DFT results

When the band of the umbrella of CH3 bonded to two Ru (mixed with the antisymmetric deformation of CH3 bonded to two Ru; one mode per cell) at the reacting site after the step AlMe3 → AlMe2* + Me* on bare (0001)-oriented Ru (cell area 1.0 nm²) is calculated with rev-vdW-DF2 (remark: not checked against measurements; the product may have lower forms), the integrated IR absorption intensity per cell, polarised along the surface normal is 2.8 km/mol.